Compound	System	Functional	Partial charge on Mn from IAO population analysis [e]	Average intrinsic atomic orbital (IAO) charge per coordinated water molecule [e]	IAO charge on the most positive H [e]	net spin population (α − β) on Mn
triply charged cation [Mn(H2O)6]³⁺ in water	octahedral, quintet	ωB97M-V/SMD//B3LYP-D4 with no outer waters	1.80	0.20	0.467	3.86